Simulation summary

With PBEsol, we obtain for the neutral Cu interstitial (Cu(i)) in monoclinic LaZnF5 in C2/c (vs. pure elements, 28 atoms/cell) a formation energy of 3.4 eV.
Calculations on neutral antisite La on the Ca sublattice (LaCa) in monoclinic CaMg5La2 in C2/m (vs. pure elements, 32 atoms/cell) with r²SCAN yield a formation energy of -0.1 eV.
Calculations on a neutral As-on-Mg antisite in CsMg2Zn2As3 in P-4m2 (32-atom cell, from the pure elements) with PBEsol (remark: doubtful) yield a formation energy of 2.4 eV.
With N12, we obtain for a neutral Si vacancy in Sc2Co2Si in C2/m (35-atom cell, from the pure elements) (remark: doubtful: it includes the strain energy of another functional's geometry) a formation energy of 4.0 eV.
With WC, we obtain for neutral antisite K on the Cs sublattice (KCs) in cubic Cs2KIrH6 in Fm-3m (vs. pure elements, 40 atoms/cell) (remark: doubtful: it includes the strain energy of another functional's geometry) a formation energy of 0.1 eV.
With r²SCAN, we obtain for a neutral Ta vacancy (VTa) (site 4 of 5) in monoclinic Ta11Ru in C2/m (24-atom simulation cell, Ta-rich chemical potentials) a formation energy of 3.9 eV.
Calculations on a neutral N vacancy (VN) in hexagonal TaMo2CN2 in P-6m2 (vs. pure elements, 24 atoms/cell) with PET-OMat-S (machine-learned potential) yield a formation energy of 3.1 eV.
With MS-PBEl, we obtain for a neutral Cd vacancy (VCd) in monoclinic KAgCdS2 in P2/c (vs. pure elements, 30 atoms/cell) (remark: doubtful: it includes the strain energy of another functional's geometry) a formation energy of 2.4 eV.
Calculations on a neutral Al-on-As antisite in Al2PAs in Pca21 (32-atom cell, from the pure elements) with r²SCAN yield a formation energy of 2.7 eV.
Calculations on a neutral N vacancy in LiSr4B3N6 in Im-3m (28-atom cell, from the pure elements) with TM (remark: doubtful: it includes the strain energy of another functional's geometry) yield a formation energy of 3.8 eV.
Calculations on a neutral La interstitial in LaPtSb in P63mc (24-atom cell, from the pure elements) with PET-MAD-S 1.6 (machine-learned potential) yield a formation energy of 1.7 eV.
With optB88-vdW, we obtain for a neutral Mo vacancy (VMo) in tetragonal MoPtNi2 in I4/mmm (vs. pure elements, 32 atoms/cell) (remark: doubtful: it includes the strain energy of another functional's geometry) a formation energy of 0.7 eV.
Calculations on a neutral Al vacancy (VAl) in orthorhombic Ti3Ir2NiInAl2 in Amm2 (vs. pure elements, 27 atoms/cell) with SevenNet-l3i5 (machine-learned potential) yield a formation energy of 2.4 eV.
With optB88-vdW, we obtain for a neutral Cu interstitial in Cd5S2Se2Te in P1 (30-atom cell, from the pure elements) (remark: doubtful: it includes the strain energy of another functional's geometry) a formation energy of 1.8 eV.
Calculations on a neutral Rh vacancy (VRh) in tetragonal RhPt in P4/nmm (32-atom simulation cell, Rh-rich chemical potentials) with r²SCAN yield a formation energy of 1.2 eV.
With PET-MAD-S 1.6 (machine-learned potential), we obtain for a neutral W vacancy (next to 8 Ta) in Ta4W3 in I4/mmm (35-atom cell, W-rich) a formation energy of 2.5 eV.
Calculations on neutral antisite Au on the Pt sublattice (AuPt) in hexagonal PtAu in P63/mmc (48-atom simulation cell, Pt-rich chemical potentials) with r²SCAN yield a formation energy of -0.1 eV.
With MACE-MPA-0 (machine-learned potential), we obtain for a neutral native P interstitial (P(i)) in monoclinic In4N3P in Pm (vs. pure elements, 32 atoms/cell) a formation energy of 1.8 eV.
With r²SCAN+SOC, we obtain for neutral antisite Zr on the Hf sublattice (ZrHf) (site 1 of 3) in trigonal HfZrCN in P3m1 (vs. pure elements, 36 atoms/cell) (remark: doubtful: it includes the strain energy of another functional's geometry) a formation energy of 0.0 eV.
With vdW-DF3-opt2, we obtain for a neutral N vacancy (VN) (next to 3 Ge) in orthorhombic Zr2Ge3SiN8 in Imm2 (vs. pure elements, 28 atoms/cell) (remark: doubtful: it includes the strain energy of another functional's geometry) a formation energy of 1.2 eV.
With PET-OMat-S (machine-learned potential), we obtain for a neutral Ga-on-Ti antisite in TiFe2Ga in Fm-3m (32-atom cell, from the pure elements) a formation energy of 1.0 eV.
With PET-OMAD-S (machine-learned potential), we obtain for a neutral Sn vacancy in Pd5AgSn3 in P63/mcm (36-atom cell, from the pure elements) a formation energy of 1.5 eV.
Calculations on neutral antisite Ni on the Au sublattice (NiAu) in tetragonal La2Ni3AuAs4 in P-4m2 (vs. pure elements, 40 atoms/cell) with PBEsol yield a formation energy of -0.8 eV.
With r²SCAN+SOC, we obtain for a neutral Cu vacancy (VCu) in tetragonal Y2Ir4CuP3 in P-4m2 (vs. pure elements, 40 atoms/cell) (remark: doubtful: it includes the strain energy of another functional's geometry) a formation energy of -0.5 eV.